Compound; Symmetry; System; expt.; Theory; Remark; Result
Ti6CuRhPt4; I4/mmm; -; -; PET-OMAD-S (machine-learned potential); -; formation energy from the elements -0.75 eV atom⁻¹
InGaAs2; R-3m; (11-20) surface, 9.6 Å film; -; r2SCAN; -; electronic density of states near the Fermi level (within about 0.2 eV) 0.170 states/eV per atom
L12 NbRu3; Pm-3m; Rh substituting for Nb, 1 in 8; -; BEEF-vdW; doubtful: it includes the strain energy of another functional's geometry; ΔE_sub 1.28 eV
Na5HCl4; R-3m; -; -; PBEsol+D3; -; orientationally averaged effective hole mass (harmonic average) 2.507 m0
orthorhombic sodium bifluoride(001); Pnnm; slab thickness = 10.3 Å; -; r2SCAN; -; surface energy σ 0.37 J m⁻²
cubic PtNi3Ti4Ge4; P-43m; -; -; r2SCAN; -; mean atomic volume 15.5 A^3/atom
hexagonal In4Ir2Y3; P-6; neutral interstitial hydrogen atom, 27-atom host supercell, chemical potentials taken from the elemental phases; -; GAM; doubtful: it includes the strain energy of another functional's geometry; energy of formation 0.06 eV
monoclinic lanthanum oxyorthosilicate; P2_1/c; yttrium-on-lanthanum substitution (8-fold site), site fraction 1/8; La2SiO5 (P21/c): optical gap 4.94 eV (undoped, indirect Tauc plot, diffuse reflectance); DD-PBE0; -; "calculated widest band gap in the vicinity of the Fermi level 7.192 eV; calculated energy of the lowest unoccupied state relative to the highest occupied state 7.192 eV"
MoTa; -; (001) film, approximately 11 Å thick, {110} in cubic notation, with titanium replacing the outermost tantalum; -; PBEsol; -; "mean nearest-neighbour distance 2.689 angstrom; thickness d from the bottommost to the topmost atom 9.011 angstrom; nearest-neighbour separation between a substitutional atom and the host film 2.754 angstrom"
tetragonal Ir8V(110); I4/mmm; slab thickness = 11.4 Å; -; r²SCAN+SOC; -; electronic density of states near the Fermi level (within about 0.2 eV) 1.016 states/eV per atom
RbBiF6; R-3; (11-20) surface, 11.7 Å film; -; PBEsol; -; surface energy σ 0.07 J m⁻²
trigonal RhLiSe2; P-3m1; -; -; r2SCAN; -; orientationally averaged effective hole mass (harmonic average) 0.869 m0
orthorhombic Co2NbB2(010); Cmc2_1; slab thickness = 9.5 Å; -; r2SCAN; -; surface energy σ 3.28 J m⁻²
MgScCuZn; F-43m; (110) surface, 9.0 Å film; -; PBEsol; -; surface energy σ 1.33 J m⁻²
SrPt2CuSi2; -; (10-10) film, about 11 Å thick (on the ordered crystal's own axes), with Ni for the outermost Pt; -; HSE12; -; calculated bandgap energy 0.00 eV
cubic Ni3FeS4; P-43m; -; -; HSE06; doubtful; largest local magnetic moment (spin contribution) 3.147 μ_B
tetragonal Zn5AuPd4(110); P4/mmm; slab thickness = 4.1 Å; -; HSE06; -; workfunction 4.48 eV
orthorhombic silver selenate(001); Fddd; slab thickness = 15.7 Å; -; r²SCAN+D3(BJ); -; E_vac − E_CBM 5.39 eV
dihafnium silicide; -; (10-10) film, around 12 Å in thickness; -; PBEsol; -; workfunction 3.94 eV
InRuSc; -; (10-10) film, thickness ≈ 11 Å, indices referred to the ordered cell, Cd substituted for the outermost In; -; optB88-vdW; -; workfunction 4.27 eV
Mg2SiO4; P-3m1; Pb substituting for Si, 1 in 4; -; r2SCAN; -; "lattice constant a 5.981 angstrom; c-axis lattice parameter 4.942 angstrom; avg. dopant–NN distance (4 neighbors) 2.045 angstrom; ΔV_atom/V_atom 5.470 %"
monoclinic IrCuS2(100); P2_1/m; slab thickness = 11.8 Å; -; HSE12; -; calculated bandgap energy 2.10 eV
tetragonal PdPt3Zr2Si4; P-4m2; neutral silicon self-interstitial, calculated in a cell of 40 atoms; -; HSE06; -; electronic density of states near the Fermi level (within about 0.4 eV) 0.307 states/eV per atom
NiV2Se4; C2/m; (010) surface, 8.3 Å film; -; r2SCAN; -; surface energy σ 0.61 J m⁻²